{"formula": "ZrGe", "sg": "No. 216", "xc": "MACE-MPA-0 (machine-learned potential)", "energy relative to the Fm-3m structure [meV/atom]": 979.9}
{"formula": "Rb2O", "sg": "P-3m1", "xc": "SevenNet-l3i5 (machine-learned potential)", "energy relative to the Fm-3m structure [meV/atom]": -16.26}
{"formula": "HfGe", "sg": "No. 194", "case": "starting prototype: NiAs", "xc": "HSE12s", "remark": "doubtful: it includes the strain energy of another functional's geometry", "energy relative to the Fm-3m structure [meV/atom]": 111.4}
{"formula": "Sr2AuSb", "sg": "No. 38", "xc": "B3PW91", "remark": "doubtful: it includes the strain energy of another functional's geometry", "energy relative to the Fm-3m structure [meV/atom]": 37.73}
{"formula": "Li2O", "sg": "No. 136", "case": "initial symmetry Pnnm", "xc": "PET-OMat-S (machine-learned potential)", "energy relative to the Fm-3m structure [meV/atom]": 50.77}
{"formula": "Mg2Ge", "sg": "No. 129", "xc": "AM05", "remark": "doubtful: it includes the strain energy of another functional's geometry", "energy relative to the Fm-3m structure [meV/atom]": 54.23}
{"formula": "IrGe2", "sg": "No. 140", "xc": "rVV10", "remark": "doubtful: it includes the strain energy of another functional's geometry", "energy relative to the Fm-3m structure [meV/atom]": 77.89}
{"formula": "Y2ZnAl", "sg": "Imm2", "xc": "WC", "remark": "doubtful: it includes the strain energy of another functional's geometry", "energy relative to the Fm-3m structure [meV/atom]": 71.53}
{"formula": "PtNiAl2", "sg": "P4/mmm", "xc": "AM05", "remark": "doubtful: it includes the strain energy of another functional's geometry", "energy relative to the Fm-3m structure [meV/atom]": 18.45}
{"formula": "Ba2AuP", "sg": "No. 166", "xc": "WC", "remark": "doubtful: it includes the strain energy of another functional's geometry", "energy relative to the Fm-3m structure [meV/atom]": 63.82}
{"formula": "HfPd2Al", "sg": "No. 194", "xc": "LDA (VWN)", "remark": "doubtful: it includes the strain energy of another functional's geometry", "energy relative to the Fm-3m structure [meV/atom]": -19.01}
{"formula": "Cu3Al", "sg": "P63/mmc", "xc": "HSE06", "remark": "doubtful: it includes the strain energy of another functional's geometry", "energy relative to the Fm-3m structure [meV/atom]": -5.03}
{"formula": "Mg2AuAg", "sg": "No. 225", "case": "I4/mmm starting geometry", "xc": "RPA@r²SCAN", "energy relative to the Fm-3m structure [meV/atom]": -0.70}
{"formula": "Ba2AuAs", "sg": "No. 166", "xc": "RPA@r²SCAN", "energy relative to the Fm-3m structure [meV/atom]": 51.11}
{"formula": "NbW3", "sg": "Immm", "xc": "WC", "remark": "doubtful: it includes the strain energy of another functional's geometry", "energy relative to the Fm-3m structure [meV/atom]": 9.63}
{"formula": "SrHfF6", "sg": "No. 225", "case": "R-3 starting geometry", "xc": "LDA", "remark": "doubtful: it includes the strain energy of another functional's geometry", "energy relative to the Fm-3m structure [meV/atom]": 0.01}